{"formula": "Al2PbGeI2", "sg": "P3m1, no. 156", "xc": "PBE+D3", "single-crystal elastic constant C33 [GPa]": 35.66, "single-crystal elastic constant C44 [GPa]": 8.05}
{"formula": "ordered Al0.6Ga0.4Sb", "sg": "C2, no. 5", "xc": "SevenNet-l3i5 (machine-learned potential)", "ΔEf [eV atom⁻¹]": -0.2}
{"formula": "MgIn2Sb (010)", "sg": "Cm, no. 8", "case": "6.2 Å film", "xc": "DFT-PBEsol", "workfunction [eV]": 4.1}
{"formula": "ordered Sn0.6Ge0.4 (100)", "sg": "P4/mbm, no. 127", "case": "8.0 Å film", "xc": "DFT-PBEsol", "electronic DOS in a window of about ±0.2 eV centered on the Fermi energy [states/eV per atom]": 0.420}
{"formula": "ordered Sn0.5Si0.5C", "sg": "P-4m2, no. 115", "xc": "vdW-DF-cx", "bulk modulus [GPa]": 161}
{"formula": "MgAl (11-20)", "sg": "R-3m, no. 166", "case": "9.2 Å film", "xc": "DFT-PBE", "workfunction [eV]": 3.5}
{"formula": "cobalt niobate", "sg": "C2/m, no. 12", "xc": "PW91+U", "magnetization M [Bohr magnetons per atom]": 0.3}
{"formula": "Mg3Cd3S3Te2Se (10-10)", "sg": "P31m, no. 157", "case": "19.5 Å film", "xc": "SevenNet-l3i5 (machine-learned potential)", "surface energy γ [J/m^2]": 0.3}
{"formula": "Pb4SnSe5 (100)", "sg": "I4/mmm, no. 139", "case": "4.3 Å film", "xc": "hybrid DFT (HSE06)", "calculated minimum direct band gap [eV]": 1.943}
{"formula": "ordered NiGe0.5Si0.5 (010)", "sg": "P2_1/m, no. 11", "case": "6.8 Å film", "xc": "DFT-PBEsol", "electronic DOS in a window of about ±0.2 eV centered on the Fermi energy [states/eV per atom]": 0.446}
{"formula": "zinc-blende CdSe", "sg": "F-43m", "case": "(110) surface, 8.7 Å film", "xc": "PBE+D4", "surface energy γ [J/m^2]": 0.4}
{"formula": "Sc2Pb", "case": "(10-10) thin film, about 9 Å thick", "xc": "DFT-PBEsol", "calculated band gap Eg [eV]": 0.0}